formula & case & method & remark & result \\
\hline
InGaZnO$_4$ with an amorphous structure & O atom (neighbours Ga at 1.83 Å (which has 4 O), Ga at 1.92 Å (3 O), In at 2.18 Å (6 O); 3.03 Å from the defect) at an O vacancy holding one H (charge -1; as H on metal; the missing O was bonded to 2 Ga and 1 Zn; nearest metals Ga at 1.6 Å, Zn at 1.6 Å, Ga at 1.9 Å, Zn at 3.6 Å and Ga at 3.8 Å) & r2SCAN & such values missed their lab check; a learned potential made the glass; metals trap two of the electrons, and in HSE06 such forms are almost never as stable as charge +1; includes a lasting rearrangement of the glass & C_Q(¹⁷O) 6.32 MHz; asymmetry parameter η of the electric field gradient tensor 0.16 \\
amorphous In-Ga-Zn oxide (In:Ga:Zn = 2:1:1) & O atom (bonded to 2 In and 2 Ga at 1.89 to 2.40 Å), defect-free, quenched sample 1 & LAK on r2SCAN geometries & such values missed their lab check; a learned potential made the glass & C_Q(¹⁷O) 3.48 MHz \\